DFT results

We ran r2SCAN on PdAlSn [P4mm, #99] (4 GPa) and found that its calculated band gap is 0.00 eV. When Ir4CuNi3 [Fmm2, #42] is calculated with LDA, the density of states within about 0.2 eV of the Fermi level is 1.293 states/eV per atom. When Mg4CoSTe4 [I-4, #82] is calculated with mBEEF (remark: doubtful: it includes the strain energy of another functional's geometry), the formation energy is -0.93 eV per atom. When ordered Mg0.5Hg0.25Cd0.25Se [P3m1, #156] is calculated with WC, the mean electron effective mass is 0.07 electron masses.